First-principles data

The (11-20) surface of CdTiTeO6 (P312) (10.3 Å film) was studied in hybrid DFT (HSE06), where its theoretical bandgap energy equals 3.7 eV.

CaAg2Ge2 (#69) was studied in AM05, where its theoretical bandgap energy equals 0.0 eV.

Within HISS, the BaPdO3(010) surface (#12) (11.3 Å film) is found to have a theoretical bandgap energy of 3.6 eV.

A (11-20) slab of Y3C2 (about 7 Å thick) was studied in hybrid DFT (HSE06), where its theoretical bandgap energy equals 0.0 eV.

CoPdSb2 (#164) was studied in rMS-RPBEl, where its theoretical bandgap energy equals 0.0 eV.

Within HSEsol, a (001) film of NaP (about 10 Å thick, with Cs for the outermost Na) is found to have a theoretical bandgap energy of 0.8 eV.

the VMo(311) surface (#227) (11.0 Å film) was studied in DFT (PBEsol), where its theoretical bandgap energy equals 0.0 eV.

Within HISS, the UBi2O6(11-20) surface (#164) (3.9 Å film) is found to have a theoretical bandgap energy of 4.6 eV.